Compound; Space group; Case; Functional; Remark; Result
Ir₃Ga₂Al (110) surface; #123; film thickness 8.5 Å; r²SCAN; -; "average distance from each atom to its closest neighbor 2.552 Å; vertical distance between the film's topmost and bottommost nuclei 6.863 Å; smallest interatomic separation 2.502 Å"
SrMg₃Cu (001) surface; #11; film thickness 13.7 Å; r²SCAN; -; "average distance from each atom to its closest neighbor 2.802 Å; vertical distance between the film's topmost and bottommost nuclei 11.96 Å; smallest interatomic separation 2.651 Å"
Sr₂HfS₄ (100) surface; #55; film thickness 7.3 Å; HSE06; -; "average distance from each atom to its closest neighbor 2.614 Å; vertical distance between the film's topmost and bottommost nuclei 6.495 Å; smallest interatomic separation 2.407 Å"
K2SrCd2O4; C2/m; (010) surface, 3.7 Å film; HSE06; -; "average distance from each atom to its closest neighbor 2.177 Å; vertical distance between the film's topmost and bottommost nuclei 2.303 Å; smallest interatomic separation 2.022 Å"
HfV₂WN₂ (110) surface; #99; film thickness 4.3 Å; r²SCAN; -; "average distance from each atom to its closest neighbor 2.049 Å; vertical distance between the film's topmost and bottommost nuclei 2.564 Å; smallest interatomic separation 1.924 Å"
La₄YSe₅ (110) surface; #139; film thickness 11.9 Å; r²SCAN; -; "average distance from each atom to its closest neighbor 2.956 Å; vertical distance between the film's topmost and bottommost nuclei 9.615 Å; smallest interatomic separation 2.797 Å"
Ag₃Cd₂BiO₆ (010) surface; #12; film thickness 15.2 Å; r²SCAN; -; "average distance from each atom to its closest neighbor 2.108 Å; vertical distance between the film's topmost and bottommost nuclei 13.23 Å; smallest interatomic separation 2.044 Å"
Nb₃Se₄ (0001) surface; #176; film thickness 3.4 Å; r²SCAN; -; "average distance from each atom to its closest neighbor 2.551 Å; vertical distance between the film's topmost and bottommost nuclei 4.229 Å; smallest interatomic separation 2.546 Å"
MgScCu₂ (101̄0) surface; #194; film thickness 7.6 Å; r²SCAN; -; "average distance from each atom to its closest neighbor 2.510 Å; vertical distance between the film's topmost and bottommost nuclei 5.820 Å; smallest interatomic separation 2.333 Å"
Sc₃ZnAl₂ (110) surface; #123; film thickness 9.3 Å; r²SCAN; -; "average distance from each atom to its closest neighbor 2.874 Å; vertical distance between the film's topmost and bottommost nuclei 7.449 Å; smallest interatomic separation 2.823 Å"
LaRhSiN (100) surface; #129; film thickness 7.9 Å; r²SCAN; -; "average distance from each atom to its closest neighbor 2.068 Å; vertical distance between the film's topmost and bottommost nuclei 6.163 Å; smallest interatomic separation 1.767 Å"
Co₂PdNi₃ (100) surface; #12; film thickness 8.2 Å; r²SCAN; -; "average distance from each atom to its closest neighbor 2.431 Å; vertical distance between the film's topmost and bottommost nuclei 6.624 Å; smallest interatomic separation 2.399 Å"
SrPb₂F₆ (110) surface; #71; film thickness 10.1 Å; HSE06; -; "average distance from each atom to its closest neighbor 2.479 Å; vertical distance between the film's topmost and bottommost nuclei 8.214 Å; smallest interatomic separation 2.457 Å"
Pd₂Ni₆N; -; (111) thin film, ~8 Å thick, indexed on the ordered crystal's axes, outermost Ni replaced by Co; PBEsol; -; "average distance from each atom to its closest neighbor 2.029 Å; thickness t measured between outermost atomic centres 6.699 Å; substituent–host nearest-neighbor distance in the film 1.866 Å"
Ir₂BiO₆ (112̄0) surface; #162; film thickness 7.9 Å; r²SCAN; not the ground state; "average distance from each atom to its closest neighbor 1.960 Å; vertical distance between the film's topmost and bottommost nuclei 7.196 Å; smallest interatomic separation 1.827 Å"
Fe₂Mo (101̄0) surface; #194; film thickness 12.0 Å; PBEsol; -; "average distance from each atom to its closest neighbor 2.386 Å; vertical distance between the film's topmost and bottommost nuclei 11.00 Å; smallest interatomic separation 2.198 Å"